formula & symmetry & system & functional & remark & result \\
\hline
cubic Mn2NbZr & Fm-3m & (110) slab, 6.5 Å thick & SevenNet-l3i5 (machine-learned potential) & - & specific surface energy 1.62 J/m2 \\
trigonal As2Mg2Sr & P-3m1 & (10-11) slab, 13.5 Å thick & r2SCAN & - & CBM depth below vacuum 2.11 eV \\
tetragonal CuMg2Sc2 & I4/mmm & - & SCAN+rVV10 & - & density of states N(E) averaged over approximately E_F ± 0.2 eV 0.644 states/eV per atom \\
cubic AuMgPdY & F-43m & (110) slab, 11.9 Å thick & WC & doubtful: it includes the strain energy of another functional's geometry & specific surface energy 1.10 J/m2 \\
RbTe & P-62m & P substituting for Te (site 2 of 2), 1 in 18 & PBEsol & doubtful: the moment doesn't fit the electron count, so bands are partly filled on this k-mesh & total magnetization of the cell 1.993 Bohr magnetons; maximum local spin moment 0.625 Bohr magnetons \\
TaCu2Al & P4/mmm & neutral Al-on-Cu antisite, 32-atom cell & r2SCAN & - & density of states N(E) averaged over approximately E_F ± 0.4 eV 0.417 states/eV per atom \\
Ag2AlGaSe4 & Pc & - & HSE06 & - & hole effective mass m_h* harmonically averaged over directions 0.422 m_e; enthalpy of mixing ΔH_mix from the Pna21 end members AgAlSe2 and AgGaSe2 1.134 meV per atom \\
InPd8 & - & (110)-oriented film, ~12 Å slab cut parallel to {100} of the cubic parent structure, with Ni occupying the outermost Pd sites & r2SCAN & doubtful & electron work function 4.48 eV \\
cubic Fe4MnO8Zn & F-43m & neutral H at an interstitial site (H_i), supercell of 28 atoms & r2SCAN & - & density of states N(E) averaged over approximately E_F ± 0.4 eV 0.299 states/eV per atom; spin polarization near the Fermi level -33.75 %; total magnetization of the cell 49 Bohr magnetons; maximum local spin moment 4.239 Bohr magnetons \\
D019 SnTi3 & - & Na at the Sn position (Na_Sn), 1-in-6 replacement & r2SCAN & - & substitution energy E_sub 4.04 eV \\
BaSrAl2 & Cmcm & - & MS1 & doubtful: it includes the strain energy of another functional's geometry & ΔE_f -0.27 eV per atom \\
monoclinic Bi2Ga2Sb2Te9 & C2/m & - & SG4 & - & density of states N(E) averaged over approximately E_F ± 0.4 eV 0.249 states/eV per atom \\
trigonal S6Sn2Ti & P-31m & two-dimensional structure, layer count 2 & LDA & - & cleaving energy 0.24 J/m2 \\
tetragonal SbTaTi2 & P4/mmm & (110) slab, 9.7 Å thick & SOGGA & doubtful: it includes the strain energy of another functional's geometry & specific surface energy 1.77 J/m2 \\
rhombohedral Ag3Pt3Te8 & R-3m & - & LDA & - & density of states N(E) averaged over approximately E_F ± 0.4 eV 0.539 states/eV per atom \\
rhombohedral AlCaGaIr & R3m & neutral Ga vacancy (V_Ga), supercell of 52 atoms & PBEsol & - & density of states N(E) averaged over approximately E_F ± 0.4 eV 0.441 states/eV per atom \\